First-principles data

compound	symmetry	functional	remark	formation energy [eV per atom]
Ni₂In₂Bi	P3m1	MACE-MPA-0 (machine-learned potential)	-	-0.04
Ba8CaSe3Te6	P31m	HSE06	-	-2.08
YAgAl	P-6m2	HSE06	doubtful: it includes the strain energy of another functional's geometry	-0.48
W₂RuPt	I4/mmm	HSE06	doubtful: it includes the strain energy of another functional's geometry	-0.20
Zr4FeAg	P4/mcc	AM05	doubtful: it includes the strain energy of another functional's geometry	-0.10
ordered Ag₃In₀.₅Al₀.₅	R-3	optB86b-vdW	doubtful: it includes the strain energy of another functional's geometry	0.00
Ag₂HgSiSe₃Te	Cm	r2SCAN+SOC	doubtful: it includes the strain energy of another functional's geometry	-0.27
Ge2Si	Cmc21	MACE-MPA-0 (machine-learned potential)	-	0.01
Li₂TlCl₃	Immm	PET-OMat-S (machine-learned potential)	-	-1.69
HfTi₂TaN₄	P3m1	r²SCAN	-	-1.67
ordered Hf₀.₅Zr₀.₂₅Ti₀.₂₅Ir₂Zn	Imm2	MACE-MPA-0 (machine-learned potential)	-	-0.64
FeZn₂Ga₆	P-62m	r²SCAN	-	0.13
delta-Pd₂Al₃	-	r²SCAN	-	-0.81
TiV₂NbO₈	Pm	optB88-vdW	-	-2.80
Ta4Pt4SiGe3	Pm	HSE06	-	-0.65
Y2PdGe	P21/m	PET-MAD-S 1.6 (machine-learned potential)	-	-1.00